Simulation summary

## AcCrS3 in Pnma
r²SCAN results
remark: the magnetic order is undecided
magnetic moment: 0.00 μB per atom

## Ra2BaWO6 in I4/m, #87
r²SCAN results
magnetic moment: 0.00 μB per atom

## Ti2Mn4Pd2Au in I4/mmm, #139
r²SCAN results
magnetic moment: 0.00 μB per atom

## Ba2CaI3Br3 in P3
r2SCAN+rVV10 results
magnetic moment: 0.00 μB per atom

## Ti2VCo3 in P63/mmc, #194
PBEsol results
magnetic moment: 0.00 μB per atom

## KBi2Cl7 in Cmmm, #65
r2SCAN+rVV10 results
magnetic moment: 0.00 μB per atom

## lithium disilicate in Aea2, #41
r²SCAN results
magnetic moment: 0.00 μB per atom

## HoRu2Ge2 in I4/mmm
PBE results
remark: 4f moments left out
magnetic moment: 0.00 μB per atom